formula  space group  functional  mean atomic volume [A^3/atom]
chalcopyrite cadmium silicon arsenide  No. 122  r²SCAN  23.9
LiRh  P-6m2  MACE-MPA-0 (machine-learned potential)  13.4
Sn$_3$SiO$_8$  No. 10  rigid-ion Morse (force field)  11.0
Al$_4$P$_3$As  No. 8  GFN1-xTB (tight binding)  21.4
Cd3Ag3In2  Fmmm  r2SCAN+D3(BJ)-ATM  19.8
Mg$_5$Zn$_3$O$_8$  No. 139  rigid-ion Morse (force field)  9.3
wolframite-type scandium niobate  -  GGA-PBEsol  11.5
RuCoGeSi  P21  GGA-PBEsol  12.6